Simulation summary

1. ordered Hf0.25Zr0.75Sb [P3m1]: r2SCAN plasma energy 2.48 eV, r.m.s. Fermi speed 3.81 ×10⁵ m/s, ρ0 × λ 32.2 ×10⁻¹⁶ Ω m², minimum plasma frequency 2.02 eV, maximum plasma frequency 2.68 eV, resistivity × MFP along the best axis 28.5 ×10⁻¹⁶ Ω m²
2. AgMg3Pt2 [P4/mmm]: r2SCAN plasma energy 6.63 eV, r.m.s. Fermi speed 10.4 ×10⁵ m/s, ρ0 × λ 12.3 ×10⁻¹⁶ Ω m², minimum plasma frequency 6.20 eV, maximum plasma frequency 7.42 eV, resistivity × MFP along the best axis 10.5 ×10⁻¹⁶ Ω m²
3. Ba3Ag2Ga9 [Immm]: r2SCAN plasma energy 3.21 eV, r.m.s. Fermi speed 5.48 ×10⁵ m/s, ρ0 × λ 27.5 ×10⁻¹⁶ Ω m², minimum plasma frequency 2.79 eV, maximum plasma frequency 3.44 eV, resistivity × MFP along the best axis 23.9 ×10⁻¹⁶ Ω m²
4. MnP2RuSr [I-4m2]: r2SCAN plasma energy 2.51 eV, r.m.s. Fermi speed 3.11 ×10⁵ m/s, ρ0 × λ 25.7 ×10⁻¹⁶ Ω m², minimum plasma frequency 1.24 eV, maximum plasma frequency 2.94 eV, resistivity × MFP along the best axis 18.9 ×10⁻¹⁶ Ω m²
5. Sn3Sb2As [I4/mmm]: r²SCAN+rVV10 plasma energy 7.70 eV, r.m.s. Fermi speed 13.0 ×10⁵ m/s, ρ0 × λ 11.4 ×10⁻¹⁶ Ω m², minimum plasma frequency 7.62 eV, maximum plasma frequency 7.86 eV, resistivity × MFP along the best axis 11.1 ×10⁻¹⁶ Ω m²
6. As3SeY4 [I4/mmm]: r2SCAN plasma energy 3.81 eV, r.m.s. Fermi speed 8.11 ×10⁵ m/s, ρ0 × λ 27.6 ×10⁻¹⁶ Ω m², minimum plasma frequency 3.67 eV, maximum plasma frequency 3.88 eV, resistivity × MFP along the best axis 26.4 ×10⁻¹⁶ Ω m²
7. ScNi5Ge2 [Immm]: r2SCAN plasma energy 3.07 eV, r.m.s. Fermi speed 2.71 ×10⁵ m/s, ρ0 × λ 17.1 ×10⁻¹⁶ Ω m², minimum plasma frequency 2.90 eV, maximum plasma frequency 3.18 eV, resistivity × MFP along the best axis 13.4 ×10⁻¹⁶ Ω m²
8. AcRb3Te6Th2 [C2/m]: r²SCAN+rVV10 plasma energy 2.03 eV, r.m.s. Fermi speed 3.26 ×10⁵ m/s, ρ0 × λ 39.9 ×10⁻¹⁶ Ω m², minimum plasma frequency 1.07 eV, maximum plasma frequency 2.40 eV, resistivity × MFP along the best axis 28.5 ×10⁻¹⁶ Ω m²
9. Ag2Ba8Rh3 [C2/m]: r2SCAN plasma energy 1.78 eV, r.m.s. Fermi speed 3.02 ×10⁵ m/s, ρ0 × λ 52.7 ×10⁻¹⁶ Ω m², minimum plasma frequency 1.61 eV, maximum plasma frequency 1.94 eV, resistivity × MFP along the best axis 44.4 ×10⁻¹⁶ Ω m²
10. B4Ni4Zr [P4_2/nmc]: r2SCAN plasma energy 4.00 eV, r.m.s. Fermi speed 3.46 ×10⁵ m/s, ρ0 × λ 11.7 ×10⁻¹⁶ Ω m², minimum plasma frequency 3.55 eV, maximum plasma frequency 4.21 eV, resistivity × MFP along the best axis 10.9 ×10⁻¹⁶ Ω m²
11. Au3Ga4InSr2 [P-4m2]: r2SCAN plasma energy 5.16 eV, r.m.s. Fermi speed 7.54 ×10⁵ m/s, ρ0 × λ 14.4 ×10⁻¹⁶ Ω m², minimum plasma frequency 4.07 eV, maximum plasma frequency 5.62 eV, resistivity × MFP along the best axis 11.7 ×10⁻¹⁶ Ω m²
12. InLa3Mg3Pt2 [P-62m]: r2SCAN plasma energy 3.12 eV, r.m.s. Fermi speed 4.09 ×10⁵ m/s, ρ0 × λ 21.8 ×10⁻¹⁶ Ω m², minimum plasma frequency 2.21 eV, maximum plasma frequency 4.41 eV, resistivity × MFP along the best axis 11.6 ×10⁻¹⁶ Ω m²
13. Hf4Ti2C3S3 [C2/c]: r2SCAN plasma energy 2.78 eV, r.m.s. Fermi speed 4.75 ×10⁵ m/s, ρ0 × λ 32.3 ×10⁻¹⁶ Ω m², minimum plasma frequency 1.89 eV, maximum plasma frequency 3.13 eV, resistivity × MFP along the best axis 25.8 ×10⁻¹⁶ Ω m²
14. CuMg2Ni2 [P4/mbm]: r2SCAN plasma energy 4.36 eV, r.m.s. Fermi speed 6.45 ×10⁵ m/s, ρ0 × λ 18.4 ×10⁻¹⁶ Ω m², minimum plasma frequency 3.00 eV, maximum plasma frequency 6.24 eV, resistivity × MFP along the best axis 10.3 ×10⁻¹⁶ Ω m²
15. FeRh3V2 [Cmmm]: r2SCAN plasma energy 4.86 eV, r.m.s. Fermi speed 4.50 ×10⁵ m/s, ρ0 × λ 10.0 ×10⁻¹⁶ Ω m², minimum plasma frequency 4.40 eV, maximum plasma frequency 5.43 eV, resistivity × MFP along the best axis 8.14 ×10⁻¹⁶ Ω m²
16. B1 cerium nitride: r2SCAN plasma energy 3.28 eV, r.m.s. Fermi speed 2.68 ×10⁵ m/s, ρ0 × λ 16.4 ×10⁻¹⁶ Ω m², charge-current spin polarization Pj -36 %